DFT results

## cubic magnesium iridium boride Mg₂Ir₆B (space group Fm3̄m, no. 225)
linear response in LDA results
largest Stoner factor: 0.37

## orthorhombic praseodymium silicide PrSi (space group Pnma, no. 62)
linear response in LDA results
largest Stoner factor: 0.44

## tetragonal ordered TbSe₀.₅S₀.₅ (space group I4₁/amd, no. 141)
linear response in LDA results
largest Stoner factor: 0.28